Within TASK, the (110) surface plane of RhPdZnGa in P4mm (t_film = 12.9 Å) is found to have a vacuum work function of 4.5 eV. The Sb_Se (q = 0) defect (site 1 of 4) in Sb6S2Se4Te3 in P1 (30-atom simulation cell) was studied in r²SCAN+D3(BJ), where its avg. 1NN radial relaxation around the defect (+ outward, − inward) equals -0.073 Å and its maximum host-atom displacement equals 0.219 Å. The (001) surface of Mg4Co in C2/c (3.9 Å film) was studied in HISS, where its net magnetic moment μ equals 0.4 μB/atom. Sc3ZnC in Cmcm was studied in r2SCAN, where its a equals 3.347 Å, its unit cell dimension b equals 12.02 Å, its c equals 8.976 Å, its ρ_calc equals 3.906 g/cc, its average nearest-neighbour interatomic distance equals 2.413 Å and its C–neighbour distance averaged over the 6 closest atoms equals 2.286 Å.